Compound, Symmetry, System, Method, Remark, DOS near EF (about ±0.2 eV) [states/eV per atom]
ordered Nb0.75Ta0.25N, "Pm-3m, #221", keeping the Nb3VN4 lattice, DFT-PBEsol, doubtful, 0.390